Computed values

1. Zr2PtSi2 [C2/m, #12]: r2SCAN Zr-4d N(EF) per eV per Zr atom 0.80, Pt-5d N(EF) per eV per Pt atom 0.23, Si-3p N(EF) per eV per Si atom 0.14
2. Sr2Pt7GaP3 [I-4m2, #119]: r2SCAN Sr-4d N(EF) per eV per Sr atom 0.16, Pt-5d N(EF) per eV per Pt atom 0.34, Ga-4s N(EF) per eV per Ga atom 0.047, Ga-4p N(EF) per eV per Ga atom 0.11, P-3p N(EF) per eV per P atom 0.33